First-principles data

compound  case  functional  remark  result
MoF6 on the chlorinated monoclinic HfO2 (-111) surface (Cl: 2.3 terminal, 6.9 bridging per nm²)  associative (non-dissociative) adsorption at 0.76 nm⁻²  r²SCAN+rVV10  -  slab deformation energy 0.00 eV; ΔE_def of the adsorbate 0.00 eV; adsorbate-surface interaction energy relative to the deformed fragments -0.33 eV; non-local dispersion part of the adsorption energy -0.24 eV
GeH4/hydroxylated α-Al2O3(0001), bridging OH density 15.3 nm⁻²  associative (non-dissociative) adsorption at 0.73 nm⁻²  r²SCAN+rVV10  -  slab deformation energy 0.00 eV; ΔE_def of the adsorbate 0.00 eV; adsorbate-surface interaction energy relative to the deformed fragments -0.28 eV; non-local dispersion part of the adsorption energy -0.15 eV; ΔZPE of adsorption 0.03 eV; highest harmonic ν̃ of the adsorbate 2176 cm^-1
Si(100)-(2×1) with one F on each dimer atom and adsorbed NH2  associative (non-dissociative) adsorption at 0.85 nm⁻²  r²SCAN+rVV10  at best metastable, as a reacted form is lower in r2SCAN+rVV10; a bond of the surface opens  slab deformation energy 1.89 eV; ΔE_def of the adsorbate 0.06 eV; adsorbate-surface interaction energy relative to the deformed fragments -4.41 eV; non-local dispersion part of the adsorption energy -0.13 eV; ΔZPE of adsorption 0.17 eV; highest harmonic ν̃ of the adsorbate 3642 cm^-1
NH adsorbed at the hydroxylated (001) surface of anatase TiO2, with a terminal OH density of 4.7 nm⁻²  associative (non-dissociative) adsorption at 0.78 nm⁻²  r²SCAN+rVV10  the real surface's reconstruction is left out; at best metastable, as a reacted form is lower in r2SCAN+rVV10  slab deformation energy 1.94 eV; ΔE_def of the adsorbate 0.01 eV; adsorbate-surface interaction energy relative to the deformed fragments -3.57 eV; non-local dispersion part of the adsorption energy -0.11 eV; ΔZPE of adsorption 0.24 eV; highest harmonic ν̃ of the adsorbate 3465 cm^-1
SiH2Cl2 adsorbed on TiN(111) whose next N layer is made up entirely of O, with one H per three O, attached to O  associative (non-dissociative) adsorption at 1.08 nm⁻²  r²SCAN+rVV10  an idealized termination  slab deformation energy 0.01 eV; ΔE_def of the adsorbate 0.00 eV; adsorbate-surface interaction energy relative to the deformed fragments -0.48 eV; non-local dispersion part of the adsorption energy -0.29 eV; ΔZPE of adsorption 0.02 eV; highest harmonic ν̃ of the adsorbate 2285 cm^-1
CO2/α-cristobalite SiO2(101) with 4.9 Si–CH3 nm⁻²  associative (non-dissociative) adsorption at 0.61 nm⁻²  r²SCAN+rVV10  at best metastable, as a reacted form is lower in r2SCAN+rVV10  slab deformation energy 0.02 eV; ΔE_def of the adsorbate 0.00 eV; adsorbate-surface interaction energy relative to the deformed fragments -0.27 eV; non-local dispersion part of the adsorption energy -0.15 eV; ΔZPE of adsorption 0.02 eV; highest harmonic ν̃ of the adsorbate 2406 cm^-1
ZrCl4 adsorbed on an amorphous Si3N4 surface carrying 4.3 NH2 and 4.3 NH groups per nm²  associative (non-dissociative) adsorption at 0.86 nm⁻²  r²SCAN+rVV10  one small patch, and a learned potential made the glass; the surface is metastable, as it has a lower form  slab deformation energy 0.80 eV; ΔE_def of the adsorbate 2.13 eV; adsorbate-surface interaction energy relative to the deformed fragments -5.01 eV; non-local dispersion part of the adsorption energy -0.54 eV; ΔZPE of adsorption 0.02 eV; highest harmonic ν̃ of the adsorbate 382 cm^-1
thiophene adsorbed on W(110), with half a layer of O in threefold hollows (2×1)  associative (non-dissociative) adsorption at 0.88 nm⁻²  r²SCAN+rVV10  -  slab deformation energy 0.14 eV; ΔE_def of the adsorbate 0.02 eV; adsorbate-surface interaction energy relative to the deformed fragments -0.96 eV; non-local dispersion part of the adsorption energy -0.47 eV